First-principles data

r2SCAN+rVV10 predicts that Bi8As16O35 (P1) has a shear modulus of 20 GPa and a Young's modulus of 48 GPa.

HSE06, as a correction to r2SCAN+rVV10 predicts that a (001)-oriented surface of HgBeO₂ (P2₁) (against: Si) has an ionisation energy by HSE06 of 7.60 eV and an electron affinity by HSE06 of 5.19 eV.

r2SCAN meta-GGA gives Cu₂Mg₅Zn₁₀Te₁₆ (I4̄2m) a magnetic moment of 0.00 μB/atom.

Experimentally, V2O5 (Pmmn) has a formation enthalpy of -2.296 eV/atom (298.15 K). r2SCAN+U gives vanadium pentoxide (P2₁2₁2₁) a formation energy of -2.26 eV/atom.

r2SCAN+rVV10 predicts that SnSb3S3Br5 (P1) has a formation energy of -0.57 eV/atom.

HSE06 hybrid DFT gives Cu₁₁Hg₆BeAlSn₅Te₂₄ (P1) a volume of 30.2 Å³/atom.

r2SCAN meta-GGA gives Sc₅Nb₆N₁₂ (R3̄m) a bulk modulus of 279 GPa.

r2SCAN meta-GGA predicts that Co₃GeSi₅ (P3m1) has a magnetic moment of 0.00 μB/atom.

r2SCAN meta-GGA gives RhSn₁₁Ge₃SbO₃₂ (Fmm2) a density of 6.83 g/cm³, an energy above competing phases of 31 meV/atom and a cohesive energy of 4.81 eV/atom.

r2SCAN+rVV10 gives KSc3O5 (Pnma) a shear modulus of 55 GPa and a Young's modulus of 138 GPa.

r2SCAN+rVV10 gives Ta8Nb8InSe6S (Pmm2) a bulk modulus of 104 GPa.

r2SCAN meta-GGA gives the neutral platinum vacancy in Ba₃Pt₇Au₈ (Cmmm) a change of the net moment by a vacancy of 0.00 μB.